1. Ni (Fm-3m), solute Au on the (111) surface, unreconstructed, with the B step (close-packed, with a triangular microfacet), on the vicinal (332) surface with terraces 11.3 Å wide, one Au per 7.3 Å of step, with Au in place of a top-layer Ni atom at the step's foot: DFT (PBEsol) μ(Au) 0.0 Bohr magnetons